Computed values

[r2SCAN] Sc₄ZrTaCo₆ in I4/mmm: formation energy = -0.33 eV/atom
[PBEsol] Cu₃Al in P6₃/mmc: formation energy = -0.20 eV/atom [experimental value: Cu3Al (phase not stated): formation enthalpy = -16.8 kcal/mol (298 K)]
[HSE06] ordered Sn₀.₅Ge₀.₅S₂ in P4̄2c (remark: doubtful: it includes the strain energy of another functional's geometry): formation energy = -0.35 eV/atom
[LDA] CuSe in C2/m (remark: doubtful: it relaxed to a cell whose proportions differ from the given one's by over 8%): formation energy = -0.08 eV/atom [experimental value: CuSe (P63/mmc): formation enthalpy = -39.5 kJ/mol (298 K)]
[PBEsol] CaCrS₂ in P4/nmm: formation energy = -1.12 eV/atom
[PET-OMat-S (machine-learned potential)] Sr2Cu2HfSe5 in C2/m: formation energy = -1.25 eV/atom
[HSE06+D3(BJ)] TiVSn₂S₈ in P3̄m1 (remark: doubtful: it includes the strain energy of another functional's geometry): formation energy = -0.93 eV/atom
[r2SCAN] Co₂NiPt₂ in R3m: formation energy = -0.03 eV/atom
[SevenNet-l3i5 (machine-learned potential)] Ti2Co3Ga in R-3m: formation energy = -0.40 eV/atom
[r2SCAN] Cu₃Ti in Pmmn: formation energy = -0.10 eV/atom
[MACE-MPA-0 (machine-learned potential)] HgIn₄Bi₄Te in R3m: formation energy = -0.02 eV/atom
[HSE06] Ga₃PBi₂ in P4/mmm: formation energy = 0.20 eV/atom
[SevenNet-l3i5+D3(BJ) (machine-learned potential)] C₁₆H₂₂Br₆F₂N₂Sn in P1̄: formation energy = -0.36 eV/atom
[HSE06] LaY₃Zn₃Ga in R3m, R3m-ordered, unlike-pair fraction 25% (remark: doubtful: it includes the strain energy of another functional's geometry): formation energy = -0.45 eV/atom
[r²SCAN+D3(BJ)] Sr₃Bi₂Te₆ in R3̄m: formation energy = -1.21 eV/atom
[PBEsol] Cd₃STe₂ in P1: formation energy = -0.35 eV/atom